First-principles data

r2SCAN molecular dynamics run on Cl-terminated Si(100)-(2×1) (initially one Cl per dimer atom) with 3.4 Cl atoms per nm² replaced by F, recoil ejection of F from the surface, kick along the outward normal to the F atom, which has 1 F-Si bond to the surface and lies 0.42 Å below the highest atom, 1.18 nm² cell at 0 K, one trajectory after a recoil of 6.889 eV finished: maximum force opposing ejection of the F atom = 4.10 eV/Å, vertical rise Δz of F at maximum force = 0.45 Å, trajectory angle to the surface normal upon detachment of the fluorine = 18 °, lateral kinetic energy of the F atom as it clears the surface = 0.07 eV, substrate kinetic energy as the fluorine atom escapes from the surface = 0.35 eV, max atomic displacement (slab atoms, at the time of F escape) = 0.45 Å